DFT results

According to hybrid DFT (HSE06), substitutional Au in germanium-I (at the measured lattice, charge 0, spin 1/2, about Cs symmetry, nucleus: Ge with 4 Ge at 2.45 to 2.49 Å, 4.55 Å from the atom with the most spin, mean of 2 alike) (remark: sensitive to the k-mesh; rough, as it's sensitive to the k-mesh; the isotropic part lacks core polarization) has a germanium-73 hyperfine tensor eigenvalue closest to zero of -3.50 MHz, a ⁷³Ge hyperfine principal value A2 (ordered by magnitude) of -3.72 MHz and a germanium-73 hyperfine interaction along the principal axis of strongest coupling of -6.63 MHz.